{"compound": "parallel-plate capacitor of wurtzite-type Al0.67Sc0.33N(0001) with both Pt(111) plates grounded", "system": "8 cation planes thick, ordered alloy with zigzag chains of the rarer cation, fcc Pt strained to fit the film, abrupt single-domain model, with 1 N removed and 1 O added for each outermost cation at its top interface, polarized away from the top interface, at the interface that the polarization points toward", "method": "r2SCAN+rVV10", "remark": "not checked against measurements", "distance between the film's outermost cation plane and the first electrode plane [Å]": 2.40, "interface-plane rumpling on the electrode side [Å]": 0.12, "QTAIM charge per unit area on the closer half of the electrode [e/nm²]": -5.30, "mean N Bader charge (outermost N sites of the film) [e]": -2.18, "Δz_max of the film's N beyond its outermost cations [Å]": -0.43}
{"compound": "wurtzite-phase AlN (0001) layer between two grounded Ti-terminated TiN (111) contacts", "system": "8 cation planes thick, rock-salt TiN strained to fit the film, abrupt single-domain model, with 2/3 N added for each outermost cation at its top interface, polarized away from the top interface, at the interface that the polarization points away from", "method": "r2SCAN+rVV10", "remark": "not checked against measurements; an electrode reconstructed", "distance between the film's outermost cation plane and the first electrode plane [Å]": 3.66, "interface-plane rumpling on the electrode side [Å]": 2.68, "QTAIM charge per unit area on the closer half of the electrode [e/nm²]": 15.39, "mean N Bader charge (outermost N sites of the film) [e]": -1.88, "Δz_max of the film's N beyond its outermost cations [Å]": 3.35}
{"compound": "short-circuited VN(001)/KNbO3(001)/VN(001) heterostructure with KNbO3 in the tetragonal P4mm phase", "system": "16 cation planes thick, ending in NbO2 below and KO above, rock-salt VN strained to fit the film, started as one domain, polarized away from the top interface, at the interface that the polarization points away from", "method": "r2SCAN+rVV10", "remark": "not checked against measurements", "distance between the film's outermost cation plane and the first electrode plane [Å]": 2.65, "interface-plane rumpling on the electrode side [Å]": 0.82, "QTAIM charge per unit area on the closer half of the electrode [e/nm²]": 2.84, "mean O Bader charge (outermost O sites of the film) [e]": -1.07, "Δz_max of the film's O beyond its outermost cations [Å]": 0.50}